{"compound": "Ti4InBiN2", "space_group": "P-6m2, #187", "system": "(11-20) facet, 4.8 Å film", "method": "HSE06", "WF [eV]": 3.8}
{"compound": "YTaAl", "space_group": "P4/nmm, #129", "system": "(100) facet, 4.1 Å film", "method": "HSE06", "WF [eV]": 3.4}
{"compound": "CoSn", "space_group": "P6_3/mmc, #194", "system": "(10-10) facet, 13.3 Å film", "method": "r2SCAN", "WF [eV]": 4.3}
{"compound": "MgAg4Al2", "space_group": "R-3m, #166", "system": "(0001) facet, 6.9 Å film", "method": "r2SCAN+rVV10", "remark": "doubtful", "WF [eV]": 3.7}